compound & symmetry & method & remark & formation enthalpy [eV atom⁻¹] \\
\hline
GeMg2O6Ti & No. 12 & r2SCAN+D3(BJ)-ATM & doubtful: it includes the strain energy of another functional's geometry & -2.70 \\